First-principles data

SevenNet-0 (machine-learned potential) gives cubic Laves phase HfZn2 a bulk modulus of 115 GPa.
DFT (PBE) predicts that cubic LiOsCa2O6 (Fm-3m) (remark: without LO-TO splitting) has a highest zone-center phonon of 810 cm⁻¹.
revPBE gives SbVSe4 (P3m1) a magnetic moment of 0.2 μB per atom.
DFT (PBEsol) gives SnHfO2S (P4/mmm) (at 6 GPa) an electron effective mass of 0.10 electron masses.